Calculated properties

Task: estimate the DFT-PBEsol result for the (11-22) surface of MgMo3N4 [P63mc].
Answer: surface formation energy 2.28 J/m²

Q: What does r²SCAN+rVV10 give for CoGa2 [#70]?
A: The formation energy per atom is -0.07 eV atom⁻¹.

Task: estimate the DFT-r2SCAN result for GaMgNaO5Zn2 [#4].
Answer: cell volume per atom 12.2 Å3/atom

Task: estimate the the study of doping limits (r²SCAN, against HSE06's band edges) result for Li2S6SnZn3 [#113].
Answer: lowest Fermi level attainable by p-type doping, referenced to the VBM 1.27 eV, n-type Fermi-level limit below E_C 1.20 eV and lower of the n-type and p-type doping limits 1.20 eV